First-principles data

1. K₂SbCl₆ (P1̄): hybrid DFT (HSE06) calculated minimum direct energy gap 0.88 eV
2. K₂Be₂MnS₄ (C2/c): DFT (r2SCAN) calculated minimum direct energy gap 3.04 eV